Crystal & System & Functional & Remark & Result \\
\hline
HfO$_2$($\bar{1}$11) (monoclinic, fluorinated, F coverage 18.3 nm⁻²) & surface F atom (bonded to Hf; 0.5 Å below the adsorbate-free surface's top heavy atom) beside intact adsorbed BuSH, 0.76 nm⁻² coverage & r2SCAN ΔSCF on r2SCAN+rVV10 geometries & its lab check passed, but had no case like this; the surface is metastable, as it has a lower form; a bond of the surface opens & core-level F 1s binding energy (from the vacuum level of the adsorbate-free surface, calibrated to one measured line) 691.16 eV \\
clean Co(0001) surface & F atom (bonded to 3 Co of the surface) of reacted CF2 (split into CF (on Co) and F (on Co)), 1.19 nm⁻² coverage & PBEsol ΔSCF on r2SCAN+rVV10 geometries & its lab check passed, but had no case like this; other products may be lower & core-level F 1s binding energy (from the Fermi level, calibrated to one measured line) 683.84 eV \\